## reaction Ru(C6H6)(tmm)(g) + 2 CH3OH(g) → Ru(s) + 5 C2H4(g) + 2 CO(g), tmm: trimethylenemethane
ωB97M-V with measured sublimation enthalpies results
remark: this method missed its lab check
reaction enthalpy at 298 K: 1.16 eV

## the reaction Mo(acac)3(g) + 3/2 H2(g) → Mo(s) + 3 CH3CCC(CH3)O(g) + 3 H2O(g), acac: acetylacetonate
ωB97M(2) with measured sublimation enthalpies results
remark: the same calculation in ωB97M-V missed its lab check
reaction enthalpy at 298 K: 6.00 eV

## reaction 2 Ru(EtCp)2(g) + 3 SiH4(g) → Ru2Si3(s) + 8/3 cyclo[C(CHCH3)CHCHCHCH](g) + 8/3 C2H4(g) + 4 CH4(g)
ωB97M(2) with measured sublimation enthalpies and rev-vdW-DF2's formation energy of the solid results
remark: the same calculation in ωB97M-V missed its lab check
reaction enthalpy at 298 K: -1.44 eV

## reaction Rh(C2H4)2(acac)(g) + 9 O2(g) → Rh(s) + 9 CO2(g) + 11/2 H2(g) + 2 H2O(g), acac: acetylacetonate
ωB97M(2) with measured sublimation enthalpies results
remark: the same calculation in ωB97M-V missed its lab check
reaction enthalpy at 298 K: -38.22 eV

## 1:9 reaction of gaseous MoI4 and SiH2Cl2 yielding one formula unit of solid MoSi2 plus SiI4(g), 6 SiHCl3(g) and 6 H2(g)
CCSD(T) with measured sublimation enthalpies and rev-vdW-DF2's formation energy of the solid results
reaction enthalpy at 298 K: -4.71 eV

## the reaction TaBr5(g) + 9/4 Si2H6(g) → TaSi2(s) + 5/2 SiBr2(g) + 27/4 H2(g)
ωB97M(2) with measured sublimation enthalpies and rev-vdW-DF2's formation energy of the solid results
remark: the same calculation in ωB97M-V missed its lab check
reaction enthalpy at 298 K: 1.44 eV

## reaction TiCl4(g) + 4/3 Si3H8(g) → TiSi2(s) + 2 SiCl2(g) + 16/3 H2(g), per TiCl4 consumed
CCSD(T) with measured sublimation enthalpies and rev-vdW-DF2's formation energy of the solid results
reaction enthalpy at 298 K: 1.56 eV

## the reaction Ir(acac)(CO)2(g) + 6 O2(g) → Ir(s) + 7 CO2(g) + 3/2 H2(g) + 2 H2O(g), acac: acetylacetonate
ωB97M(2) with measured sublimation enthalpies results
remark: the same calculation in ωB97M-V missed its lab check
reaction enthalpy at 298 K: -25.58 eV

## reaction 13/3 Al(CH3)3(g) + TiI4(g) + 13/2 H2(g) → Al3Ti(s) + 4/3 AlI3(g) + 13 CH4(g)
ωB97M(2) with measured sublimation enthalpies and rev-vdW-DF2's formation energy of the solid results
remark: the same calculation in ωB97M-V missed its lab check
reaction enthalpy at 298 K: -8.77 eV